* ordered Mo0.5W0.5N (space group P-6m2), at 5 GPa: DFT-r2SCAN D(E) averaged from about 0.4 eV below to about 0.4 eV above E_F 0.535 states/eV per atom
* Be2Si2P3As (space group C2): SCAN+rVV10 V/N 17.0 Å3/atom
* CrV2WN4 (chromium vanadium tungsten nitride) (space group P-6m2), P-6m2 order with 9% unlike pairs: MS0 (remark: doubtful: it includes the strain energy of another functional's geometry) energy difference ΔE with respect to the P-6m2 arrangement having 18% dissimilar-atom pairs 7.971 meV atom⁻¹
* C6H9N3S2 (space group P21), -2.4% biaxial strain in the (001) plane: HSE12 calculated electronic band gap 3.13 eV
* Cs2TlBiCl6 (cesium thallium bismuth chloride) (space group Fm-3m): DFT-PBEsol calculated E_g (direct) 1.755 eV
* In3S4 (indium sulfide) (space group P-43m): PET-OMat-S (machine-learned potential) (remark: without LO-TO splitting) highest phonon wavenumber at q = 0 (without LO–TO splitting) 251 cm-1
* Fe-Ni-Sn compound Fe2Ni9Sn (space group P4/mmm): rVV10 ΔH_f -0.08 eV per atom
* SnGeSTe (space group Pm), -1.5% uniaxial strain along [010]: vdW-DF-C09 electron effective mass m* 0.28 m₀
* BrI (space group Cmcm), started as Cmcm: DFT (LDA) (remark: doubtful: it includes the strain energy of another functional's geometry) ΔH_f -0.48 eV per atom [experiment: BrI (Cmc21): formation enthalpy -10.5 kJ/mol (298 K)]
* β-GaS (space group P63/mmc), +1.5% uniaxial strain along [11-20], other dimensions held: HSE06+D3 calculated electronic band gap 2.43 eV [experiment: unstrained GaS (P63/mmc): band gap 2.5 eV]
* C6H8Al2O4 (space group P-1): rMS-RPBEl electron effective mass m* 0.86 m₀
* Ru2RhCo4Ni (space group P4/mmm): DFT-PBEsol longitudinal acoustic velocity (polycrystalline average) 6.435 km s⁻¹, polycrystalline shear wave velocity 3.668 km s⁻¹, Debye temperature from elastic constants 539.1 K
* Au-Cu-Sn compound AuCu3Sn4 (space group C2/m), -2.4% biaxial strain in the (100) plane: DFT-r2SCAN V/N 19.1 Å3/atom
* Ti-Co-Hg compound Ti4CoHg3 (space group P4/mmm): DFT-PBEsol (remark: doubtful: it relaxed to a cell whose proportions differ from the given one's by over 8%) V/N 16.6 Å3/atom
* Ti-Ga compound TiGa2 (space group Cmmm): optB86b-vdW D(E) averaged from about 0.2 eV below to about 0.2 eV above E_F 0.411 states/eV per atom
* C14H22Cl2Cu2N4O2 (space group P-1), at 4 GPa: PBEsol+D3(BJ) calculated E_g (direct) 0.894 eV
* ZrSnSe2Te2 (space group Cm), -3.6% biaxial strain in the (100) plane, other dimensions held: DFT (LDA) D(E) averaged from about 0.2 eV below to about 0.2 eV above E_F 0.271 states/eV per atom
* Mn-Fe-Pt-Ni compound MnFe3Pt3Ni (space group Pmm2): DFT-PBEsol ΔH_f -0.14 eV per atom
* PdPt2Si4 (palladium platinum silicide) (space group R-3m), -1.6% biaxial strain in the (0001) plane: v2-sregTM D(E) averaged from about 0.2 eV below to about 0.2 eV above E_F 0.336 states/eV per atom
* Bi4Sr4K2RbCs (space group I4mm), +1.6% biaxial strain in the (001) plane: DFT-PBEsol V/N 46.9 Å3/atom
* NbSnO4 (space group Cmmm): DFT-PBEsol calculated electronic band gap 0.00 eV
* LiTiSe2 (space group R-3m): DFT-PBEsol net spin moment 0.07 Bohr magnetons per atom
* In3GaP2Sb2 (space group Amm2): HISS V/N 28.1 Å3/atom
* Hf-Co-Al compound Hf3Co4Al (space group R-3m): DFT-r2SCAN calculated density 11.20 g/cc, mean NN distance 2.637 Å, cell parameter a 4.362 Å, c-axis lattice parameter 21.54 Å, mean first-shell distance at the Co site 2.792 Å
* Sc4SSeTe4 (space group Cm): HSE06+D3(BJ) calculated electronic band gap 1.27 eV
* KGeBiI6 (space group P312): DFT-r2SCAN ΔH_f -0.86 eV per atom
* Y6ScAlN8 (space group P2/m): DFT-HSE06 calculated E_g (direct) 1.180 eV
* Al2Ag2SeS3 (space group C2): PBEsol+D3 calculated E_g (direct) 1.940 eV
* Li-Nb-Ir-Al compound LiNbIrAl (space group P-42m), +1.6% biaxial strain in the (100) plane: HSEsol V/N 14.6 Å3/atom
* Bi2Ba5OTe (space group P4/mmm): DFT-PBEsol elastic tensor component C13 17.84 GPa, elastic tensor component C33 60.97 GPa, elastic tensor component C44 14.08 GPa, Poisson's ratio (Voigt–Reuss–Hill average) 0.264, longitudinal acoustic velocity (polycrystalline average) 3.131 km s⁻¹, polycrystalline shear wave velocity 1.773 km s⁻¹
* AgC2N3 (space group Pnma): DFT-r2SCAN (remark: doubtful) electron effective mass m* 0.71 m₀
* HfSnSe4 (hafnium tin selenide) (space group P-3m1), -1% biaxial strain in the (0001) plane: r2SCAN+rVV10 E_strained − E_unstrained 2.387 meV atom⁻¹, half-trace of the in-plane stress tensor (compression negative) -1.494 GPa